First-principles data

Mo1 S4 Se2 Ta2 (#187), -1.5% biaxial strain in the (0001) plane by DFT-LDA -> density of states within about 0.2 eV of the Fermi level 0.564 states/eV per atom, energy relative to the unstrained cell 7.203 meV/atom, mean in-plane stress, positive in tension -4.029 GPa